We ran WC on neutral antisite silicon on the titanium sublattice (Si<sub>Ti</sub>) in TiNiSi<sub>4</sub> (R-3m, rhombohedral) (24-atom cell) and found that its density of states within about 0.4 eV of the Fermi level is 0.357 states/eV per atom.
When the (001) theta-aluminum oxide surface (5.5 Å film) is calculated with PBEsol, the ionization potential is 6.63 eV.